Simulation summary

With HISS, we obtain for Cs2RuCl2Br4 [I4/mmm] a largest spin moment on one atom of 1.657 μB.
Calculations on barium incorporated on the lanthanum sublattice (Ba(La)) (site 1 of 2) in MgLa3In12 [P4/mmm] (1 in every 6 substituted) with HSE06 yield a substitution energy of 1.27 eV.
With HISS+SOC, we obtain for the (11-20) surface of SrSn2As2 [R-3m] (8.4 Å film) a calculated smallest direct gap of 0.652 eV.
Calculations on a NpAl4(100) slab [Imma] (film 4.4 angstroms in thickness) with PBEsol (remark: not the ground state; doubtful) yield a net moment of 0.94 μB/atom.
Calculations on the (10-10) surface of IrPt2 [P-3m1] (7.2 Å film) with LDA (remark: doubtful) yield a density of states within about 0.2 eV of the Fermi level of 1.480 states/eV per atom.
Calculations on a Ca4BiTe2I(100) slab [I4/mmm] (film 12.7 angstroms in thickness) with PET-MAD-S 1.6 (machine-learned potential) yield a surface energy of 0.33 J/m2.
With r2SCAN, we obtain for cubic Laves phase YbNi2 a density of states within about 0.4 eV of the Fermi level of 4.808 states/eV per atom.
With HSE12, we obtain for a V5Mo4Rh(110) slab [P4/mmm] (film 6.4 angstroms in thickness) (remark: doubtful) a density of states within about 0.2 eV of the Fermi level of 0.693 states/eV per atom.
With HISS+SOC, we obtain for a sheet of Li2TeCl6 [P-31m] (2 layers) a calculated band gap of 3.74 eV.
Calculations on NbW3MoC5 [P3m1] with r2SCAN yield a density of states within about 0.4 eV of the Fermi level of 0.288 states/eV per atom.
With PBEsol, we obtain for AgZn2MnS4 [I-42m] a lattice constant a of 5.335 Å and a lattice constant c of 11.11 Å.
With PBEsol, we obtain for GeSiC [Cm] a density of states within about 0.2 eV of the Fermi level of 0.172 states/eV per atom.
Calculations on Mg substituting for Pd (site 2 of 3) in vysotskite (PdS) [P42/m] (1 in 16) with HSE06 yield a substitution energy of -1.29 eV.
Calculations on BaScAuS3 [Cmcm] with PBEsol yield a mean electron mass of 0.97 m_e.
With PBEsol, we obtain for the (10-10) surface of CoNiAs [P-62m] (5.2 Å film) a density of states within about 0.2 eV of the Fermi level of 1.027 states/eV per atom.
Calculations on a PtCu5(001) slab [P2/m] (film 6.2 angstroms in thickness) with PBEsol yield a work function of 4.96 eV.
Calculations on a RbLiTeCl6(11-20) slab [P312] (film 9.9 angstroms in thickness) with HSE12s yield a calculated smallest direct gap of 3.152 eV.
Calculations on a ScNi2B2C(100) slab [I4/mmm] (film 5.0 angstroms in thickness) with LDA (remark: doubtful: it includes the strain energy of another functional's geometry) yield a surface energy of 2.82 J/m2.
Calculations on a corundum-type V2O3(10-11) slab [R-3c] (film 7.9 angstroms in thickness) with PBEsol (remark: doubtful) yield a surface energy of 1.47 J/m2.
Calculations on cadmium incorporated on the indium sublattice (Cd(In)) in Hf6PdIn2 [P-62m] (1 in every 6 substituted) with r2SCAN yield a substitution energy of 0.85 eV.
Calculations on CdZnHg2STe3 [Amm2] with PBEsol yield a volume of 30.3 Å³/atom.
Calculations on antimony incorporated on the sulfur sublattice (Sb(S)) (site 1 of 3) in Ba2HgS3 [Pnma] (1 in every 24 substituted) with RS-DDH yield a calculated widest gap near the Fermi level of 1.316 eV, a calculated gap between filled and empty levels of 1.316 eV, a net spin moment of the cell of 1 μB and a largest spin moment on one atom of 0.368 μB.
With rSCAN, we obtain for iodine incorporated on the selenium sublattice (I(Se)) in RuAsSe [P21/c] (1 in every 12 substituted) a calculated widest gap near the Fermi level of 0.323 eV and a calculated gap between filled and empty levels of 0.000 eV.
With r2SCAN, we obtain for the (010) surface of Bi2InO4F [C2/m] (8.5 Å film) a calculated band gap of 1.99 eV.
Calculations on zirconium incorporated on the vanadium sublattice (Zr(V)) in VW [Pm-3m] (1 in every 16 substituted) with r2SCAN+SOC yield a substitution energy of 1.61 eV.
Calculations on W3Ta3Al2 [Pmm2] with EAM (force field) yield a bulk modulus of 213 GPa.
With LDA, we obtain for a 2D form of In2SSe2 an ionization energy of 6.35 eV.
With PBEsol, we obtain for Pt2CuAl [P4/mmm] a density of states within about 0.4 eV of the Fermi level of 0.210 states/eV per atom.
Calculations on BaIrRhGa5 [C2/m] with HSE06 yield an energy of formation of -0.64 eV/atom.
Calculations on a Mg3RhPt2In3(10-10) slab [P-62m] (film 20.0 angstroms in thickness) with LDA yield a work function of 4.34 eV.
With r2SCAN, we obtain for antimony incorporated on the tin sublattice (Sb(Sn)) in Pd3Sn2S2 [I213] (1 in every 8 substituted) (remark: doubtful: the cells may differ in a second way, such as a distortion that only some of them made, so their differences needn't come from the stated change) a substitution energy of 0.14 eV.
With r2SCAN, we obtain for a substitutional scandium dopant (Sc(Y)) in alpha-Y (1 in every 36 substituted) a substitution energy of 0.14 eV.